DFT results

| crystal | symmetry | case | theory | remark | highest phonon wavenumber at q = 0 (without LO–TO splitting) [cm-1] |
|---|---|---|---|---|---|
| MgScPtAu intermetallic | F-43m | with the lattice vectors of MgScPtCu | HSE06 | without LO-TO splitting | 296 |